{"compound": "a Si vacancy near the interface of SiO2 on Si(111)", "system": "0.7 Å into the Si from interface 2, at a site bonded to 1 O + 3 Si", "method": "TASK", "remark": "one site in one model; a nearby site is lower; a lower state of another sort isn't counted; the defect moves or rebonds away from this site; not converged with the cell's size; the same calculation in HSE06 missed its lab check", "spacing of the (q/q−1) and (q+1/q) charge transition levels, U_eff = ε(q/q−1) − ε(q+1/q), at q = +1 [eV]": 0.88}
{"compound": "monoclinic hafnium dioxide", "space_group": "P2_1/c", "system": "sulfur–sulfur complex (S_O–S_O), charge -1, spin 1/2, on the O site with 3 Hf at a mean 2.08 Å and the O site with 3 Hf at a mean 2.08 Å, about C1 symmetry, nucleus: O with 4 Hf at 2.11 to 2.26 Å, 2.11 Å from the atom with the most spin", "method": "HSE06 hybrid DFT", "p-orbital spin population in the atom's PAW sphere [electrons]": 0.022}
{"compound": "gaseous PdCl2(tmeda)⁻", "system": "doublet, anion of: dichloro(tetramethylethylenediamine)palladium", "method": "ωB97X-D3(BJ)", "Pd–Cl distance (center to ligand) [Å]": 2.483, "Pd–N distance (center to ligand) [Å]": 2.346, "Cl–Pd–Cl valence angle [degrees]": 107, "Cl-Pd-N bond angle (min.) [degrees]": 88, "widest Cl–Pd–N angle [degrees]": 163, "N–Pd–N valence angle [degrees]": 78}
{"compound": "first TS of aqueous In-O scission in InF2(H2O)-OIn(OH)2(H2O) (In2O3 cluster model) by H2O2, its O-O bond preserved", "system": "3 further explicit waters, etchant at 1 mol/L, a path on which the metal first binds the new group; at this point: In-O forms", "method": "B3LYP-D4/C-PCM", "In–O(leaving group) distance [Å]": 2.153, "absolute value of the imaginary frequency [cm-1]": 78, "In-O distance (forming bond) [Å]": 3.061, "attack angle relative to the bond to the leaving group [degrees]": 88}
{"compound": "uncoated beta-Ga2O3(010)", "system": "ordered monolayer of the thiol C6H6S (R-SH → RS* + H*, R = phenyl, H* on a surface anion), coverage 1.46 molecules nm⁻², 1 per surface cell", "method": "optB88-vdW on rev-vdW-DF2 geometries", "remark": "not checked against measurements; the uncoated surface has a lower, rebuilt form", "SAM formation energy per molecule vs the unfunctionalized surface and gas-phase precursor (negative if exothermic) [eV]": -3.00}
{"compound": "the reaction SiFN(CH3)2* → N(CH3)2* + SiF* on Si-terminated HfSi(210) (axes b < c < a)", "method": "optB88-vdW//rev-vdW-DF2", "remark": "not checked against measurements", "ΔE of reaction with adsorbates at infinite separation [eV]": 0.74}
{"compound": "(0001) face of beta-Si3N4 carrying 6.0 NH2 sites and 6.0 NH sites per nm²", "system": "band of the bend of NH bonded to two Si (the higher in wavenumber of 2 such; 2 modes per cell) at the reacting site before the step N-H* + MoCl5 → N-MoCl4* + HCl, simulation cell of 1.5 nm²", "method": "DFT (PBEsol)", "remark": "not checked against measurements; rough, from few k-points", "per-cell infrared absorption intensity summed over x and y in the surface plane [km/mol]": 480}
{"compound": "GaAlAs2 (P-4m2) with Cd on 3.12% of the Ga sites (3.4×10²⁰ cm⁻³)", "system": "ordered alloy, periodic array of neutral dopants, at the undoped r2SCAN lattice, no spin-orbit coupling", "method": "r2SCAN meta-GGA", "remark": "not checked against measurements", "CBM-referenced Gamma-valley energy of the dopant-free host [eV]": 0.074, "doping-induced shift of the Γ valley relative to the conduction band edge [eV]": -0.002, "energy of the conduction valley at 0.94 of the way from Γ to M relative to the band edge in the undoped host [eV]": 0.304, "shift on doping of the conduction valley located 0.94 of the way from Γ to M relative to the conduction band minimum [eV]": -0.013}